Cs$_2$HfF$_6$ (cesium hafnium fluoride) in Fm$\bar{3}$m, #225, gap: HSE06 / the Bethe-Salpeter equation (on r2SCAN's bands) / Bethe-Salpeter binding energy E$_b$ of the first singlet exciton: 3.428 eV / energy separation from S$_1$ to the first bright excitonic state: 91 meV / total oscillator strength f$_{tot}$ of the first bright exciton: 0.62 per nm³ / lowest bright exciton oscillator strength for optimally polarised light: 0.6 per nm³ / energy of the lowest singlet exciton relative to the lowest triplet: 360.3 meV
BiAlBr$_4$ (bismuth aluminum bromide) in P3$_1$, #144, gap: HSE06 / the Bethe-Salpeter equation (on r2SCAN's bands) / Bethe-Salpeter binding energy E$_b$ of the first singlet exciton: 0.689 eV / energy separation from S$_1$ to the first bright excitonic state: 433 meV / energy of the lowest singlet exciton relative to the lowest triplet: 313.1 meV